Within PBEsol, Al2 Ba3 Hf3 in P-4m2 (under an applied pressure of 1.5 GPa) is found to have a ΔV/V of -3.746 %.
Ti2MoN3 in P-3m1 (at 1.5 GPa) was studied in PBEsol, where its volume per atom equals 9.4 Å³ per atom.
Within PBE, Ir1 Pt1 Si2 in P2_1/m (+1.5% (001) biaxial strain) is found to have a density of states within about 0.2 eV of the Fermi energy of 0.147 states/eV per atom, an elastic strain energy of 7.064 meV/atom and an average in-plane stress (tensile positive) of 4.938 GPa.
HfZrNbN3 in Imm2 was studied in LDA, where its density of states within about 0.2 eV of the Fermi energy equals 0.321 states/eV per atom.
Mn1 O7 Sb1 Y2 in Imma was studied in r2SCAN, where its highest spin moment of any atom equals 3.790 μB.
Within PBE+D3(BJ), Li5Cl4Br in I4/mmm (at 16 GPa) is found to have a harmonic mean of the directional hole effective masses of 0.740 m₀.
Cd1 Mg1 Se4 Zn2 in Pm (+1.6% (001) biaxial strain, out-of-plane dimension fixed) was studied in PET-MAD-S 1.6+D3(BJ) (machine-learned potential), where its elastic strain energy equals 4.797 meV/atom and its average in-plane stress (tensile positive) equals 1.911 GPa.
A 2D slab of Mo1 Re1 Se4 was studied in WC, where its density of states within about 0.2 eV of the Fermi energy equals 0.478 states/eV per atom.